Calculations on O3SiZn (No. 148) (lattice parameters set to ZnGeO3 values) with PBE+D3(BJ) yield a computed minimum direct band gap of 2.519 eV. With HSE06@PBE, we obtain for BrCdS2Sb (No. 12) ([100] axis strained uniaxially by +1.5%) a computed minimum direct band gap of 2.329 eV. With r²SCAN+rVV10, we obtain for Al3B5N8 (No. 38) (external pressure of 4 GPa) a me* of 0.57 m_0. With MACE-MPA-0+D3(BJ) (machine-learned potential), we obtain for Al4As3P (No. 8) a mean atomic volume of 22.2 Å³ per atom.